Calculated properties

According to PET-OMAD-S (machine-learned potential), ZrTaC2 in R-3m (1 + 1 superlattice) has a cell volume per atom of 11.7 Å³/atom.
According to r2SCAN+D4, Mg3ZnSe2Te2 in Pmm2 (remark: doubtful) has a directionally averaged hole effective mass (harmonic mean) of 0.446 mₑ.